Calculated properties

Crystal & Method & Remark & Result \\
\hline
antiperovskite Ti3InN(111)/trigonal HfTe2(0001) & r²SCAN+rVV10 & - & W_sep 1.13 J m⁻²; minimum atom–atom distance between film and substrate 2.72 angstrom; contact potential difference -0.236 eV \\
orthorhombic NiGe(101)/cubic PbSe(110) & r²SCAN+rVV10 & this method failed a lab check: work of separation & W_sep 1.24 J m⁻² \\